DFT results

| Compound | Space group | Theory | Valence band maximum below the vacuum level [eV] |
|---|---|---|---|
| ordered Mg₀.₂₅Zn₀.₇₅O(1 1 0) surface | Cmcm | r²SCAN | 6.02 |